Calculations on AgPbSbS3 (P21/c) with r²SCAN+rVV10 yield a magnetization M of 0.00 μ_B/atom.

Calculations on Ga2C4As2N2H16S7 (C2/c) with r²SCAN+rVV10 yield a magnetization M of 0.00 μ_B/atom.

With r²SCAN, we obtain for NbTi4C4 (C2/m) a magnetization M of 0.00 μ_B/atom.

With r²SCAN, we obtain for MgMn2Sb2 (P-3m1) a magnetization M of 0.00 μ_B/atom.

Calculations on Li2BaGeS4 (I-42m) with HSE06 yield a magnetization M of 0.00 μ_B/atom.

With r²SCAN, we obtain for Mn4LuCaSi4 (P4/mmm) a magnetization M of 0.00 μ_B/atom.

Calculations on SnAgCa (Pnma) with r²SCAN yield a magnetization M of 0.00 μ_B/atom.

Calculations on samarium sesquitelluride (Pnma) with r²SCAN (remark: 4f moments left out) yield a magnetization M of 0.00 μ_B/atom.